DFT results

glassy InGaZnO4, O atom (bonded to 1 In and 3 Zn; 2.65 Å from the defect) at an O vacancy holding one H (charge -1; as H on metal; the missing O was bonded to 1 In and 3 Zn; nearest metals Zn at 1.7 Å, Zn at 1.9 Å, Zn at 2.6 Å, In at 3.1 Å and Ga at 3.3 Å) by DFT-r2SCAN (remark: such values missed their lab check; a learned potential made the glass; metals trap two of the electrons, and in HSE06 such forms are almost never as stable as charge +1) -> ¹⁷O NMR quadrupolar coupling parameter C_Q -1.58 MHz, asymmetry parameter η of the electric field gradient tensor 0.50